Simulation summary

With r2SCAN+rVV10, we obtain for Ca4Y7PbO16 in C2/m (far pair) a pair binding energy (negative = bound) of -0.733 eV.
With r2SCAN+SOC, we obtain for Au₄Ba₉Bi₂La in C2/m, #12 (large pair separation) (remark: doubtful: it includes the strain energy of another functional's geometry) a pair binding energy (negative = bound) of -0.057 eV.
Calculations on Ag₃Al₇GeY₃ in Cm, #8 (close dopant pair) with HSE (remark: doubtful: it includes the strain energy of another functional's geometry) yield a pair binding energy (negative = bound) of 0.019 eV.
With GGA-PBEsol, we obtain for Al₃B₄CGaN₇ in P1, #1 (large pair separation) (remark: doubtful: the cells may differ in a second way, such as a distortion that only some of them made, so their differences needn't come from the stated change) a pair binding energy (negative = bound) of -1.727 eV.
With PET-OMAD-S (machine-learned potential), we obtain for Ga8PGeAs5Sb in P1 (middle pair) a pair binding energy (negative = bound) of 0.132 eV.
Calculations on Ir₈Mg₅Nb₂Pb in Fmm2, #42 (close dopant pair) with mBEEF (remark: doubtful: it includes the strain energy of another functional's geometry) yield a pair binding energy (negative = bound) of 0.796 eV.
Calculations on CoCr₇Mo₂Sc₂ in Pm, #6 (large pair separation) with HSEsol (remark: doubtful: it includes the strain energy of another functional's geometry) yield a pair binding energy (negative = bound) of -0.165 eV.
With PET-OMat-S (machine-learned potential), we obtain for Cd4P7Te in P1 (close pair) a pair binding energy (negative = bound) of -0.683 eV.
With GGA-PBEsol, we obtain for In₄NO₇Sr₂ in Pma2, #28 (middle impurity pair) (remark: doubtful: a label or description may not fit the structure that was computed) a pair binding energy (negative = bound) of -0.024 eV.
Calculations on Ir₄LaMo₁₁ in P1, #1 (middle impurity pair) with HSE (remark: doubtful: it includes the strain energy of another functional's geometry) yield a pair binding energy (negative = bound) of -1.730 eV.
Calculations on Y8SbB18 in C2/c (far pair) with GGA-PBEsol (remark: doubtful) yield a pair binding energy (negative = bound) of 0.309 eV.
Calculations on AsBa₂Ge₂Se₇Sr₂ in P1, #1 (middle impurity pair) with DFT-LDA (remark: doubtful: it includes the strain energy of another functional's geometry) yield a pair binding energy (negative = bound) of -1.013 eV.
With PET-OMAD-S (machine-learned potential), we obtain for Cu₇GaPt₈ in C2/m, #12 (close dopant pair) a pair binding energy (negative = bound) of 0.066 eV.
Calculations on Ca₁₀Hg₅In in Cmme, #67 (large pair separation) with HSE (remark: doubtful: it includes the strain energy of another functional's geometry) yield a pair binding energy (negative = bound) of -0.022 eV.
With GGA-PBEsol, we obtain for AlCGe₆Si₆ in P1, #1 (large pair separation) (remark: doubtful) a pair binding energy (negative = bound) of -0.089 eV.
Calculations on Al₇Au₁₆Ge in P4/mmm, #123 (large pair separation) with PET-OMAD-S (machine-learned potential) yield a pair binding energy (negative = bound) of -0.019 eV.